DFT results

crystal & space group & system & functional & remark & result & lab value \\
\hline
BiNbTe₄ (bismuth niobium telluride) & #74 & (110) slab, 11.4 Å slab & AM05 & - & calculated band gap 0.0 eV & - \\
rhombohedral Sb & R-3m & neutral C interstitial, 32-atom cell & PBE & - & density of electronic states g(E) within roughly 0.4 eV on either side of the Fermi level 0.307 states/eV per atom & - \\
Au (gold) & Fm-3m, #225 & (111) face, 18.8 Å thick layer & PBEsol & - & average distance from each atom to its closest neighbor 2.893 Å; film thickness measured between the outermost atomic centers 16.55 Å; shortest interatomic distance d$_{min}$ 2.889 Å & - \\
W$_{3}$NbSe$_{3}$STe$_{4}$ & Pm, #6 & - & PBE+D3(BJ) & - & formation energy referenced to the Pm phases of NbW$_{3}$Se$_{4}$Te$_{4}$ and NbW$_{3}$S$_{4}$Te$_{4}$ 3.152 meV per atom & - \\
1T-stannic selenide & P-3m1, #164 & isolated sheet, layer count 4 & rev-vdW-DF2 & - & conduction band minimum below the vacuum level 5.5 eV & SnSe2 (P-3m1): electron affinity 5.18 eV (n-type) \\
B2 CoFe & Pm-3m & (110) surface, 12.1 Å film & PBE & - & net spin moment 2.3 μB per atom & - \\
TaSi$_{2}$ (tantalum disilicide) & P3$_{1}$12, #151 & - & PBE & - & cell length a 4.808 Å; length of lattice vector c 6.595 Å & - \\
SnSb2Te4 & - & sheet & PBEsol & - & cell length a 4.289 Å; height difference Δz between the highest and lowest atoms 11.00 Å & - \\
Cs2PtClF5 & I4mm & - & PET-MAD-S 1.6 (machine-learned potential) & - & bulk modulus B$_{0}$ 15 GPa & - \\
Si$_{2}$GeO$_{6}$ & C2, #5 & - & WC & doubtful: it includes the strain energy of another functional's geometry & formation energy referenced to the P3221 phases of SiO$_{2}$ and GeO$_{2}$ 10.87 meV per atom & - \\
WTa & Cmm2, #35 & - & EAM (force field) & - & volume per atom 17 Å³/atom & - \\
Pb2Sn4S3Se3 & Pm & neutral Pb vacancy (next to 5 S and 1 Se), 24-atom cell & AM05 & doubtful & calculated largest energy gap near the Fermi level 0.259 eV & - \\
GeSSe & - & isolated sheet & PBEsol & doubtful & work function Φ 5.9 eV & - \\
ordered HgS$_{0.5}$Te$_{0.5}$ & R3m, #160 & (11-20) face, 8.7 Å thick layer & PBE & - & γ$_{surf}$ 0.1 J m-2 & - \\
Cd6SeS2Te3 & P31m & - & PBE & - & elastic-constant Debye temperature T$_{D}$ 172.1 K & - \\
ordered Sn$_{0.5}$Ge$_{0.5}$O$_{2}$ & Cmmm, #65 & neutral Li in an interstitial position, supercell of 24 atoms & PBEsol & - & largest displacement of a host atom 0.204 Å & - \\
ordered W$_{0.5}$Mo$_{0.5}$Te$_{2}$ & P-6m2, #187 & Sb incorporated on the Te sublattice (next to 3 W), 1/16 substitution & rVV10 & - & cell length a 3.611 Å; length of lattice vector c 14.00 Å; mean distance between the dopant and its 3 nearest neighbours 2.779 Å; ΔV$_{atom}$/V$_{atom}$ -1.015 % & - \\
LiCo2 & P63/mmc & neutral Li-on-Co antisite (site 1 of 2), 36-atom cell & r2SCAN & - & density of electronic states g(E) within roughly 0.4 eV on either side of the Fermi level 0.632 states/eV per atom; spin polarisation near the Fermi level -61.79 %; total spin magnetic moment of the cell 38.21 μ_B; largest on-site spin moment 1.985 μ_B & - \\
NiSi (nickel monosilicide) & Pmmn, #59 & (110) face, 11.0 Å thick layer & PBE & - & density of electronic states g(E) within roughly 0.2 eV on either side of the Fermi level 0.224 states/eV per atom & - \\
Ga3AsBi2 & Cm & neutral Ga-on-As antisite, 30-atom cell & PBEsol & - & density of electronic states g(E) within roughly 0.4 eV on either side of the Fermi level 0.199 states/eV per atom & - \\
VNbGa$_{2}$Pb$_{4}$O$_{12}$ & I4/mmm, #139 & - & PET-OMat-S (machine-learned potential) & - & bulk modulus B$_{0}$ 152 GPa & - \\
cuprite (dicopper oxide) & - & Hg incorporated on the Cu sublattice, 1/16 substitution & PBEsol & - & cell length a 4.324 Å; mean distance between the dopant and its 2 nearest neighbours 2.425 Å; ΔV$_{atom}$/V$_{atom}$ 3.957 % & - \\
HfRh3 & Pm-3m & (111) surface, 4.5 Å film & SevenNet-0 (machine-learned potential) & - & γ$_{surf}$ 1.8 J m-2 & - \\
ordered Sc$_{0.5}$In$_{0.5}$N & P3m1, #156 & (11-20) face, 7.1 Å thick layer & B3LYP+D3(BJ)-ATM & - & calculated band gap 2.6 eV & - \\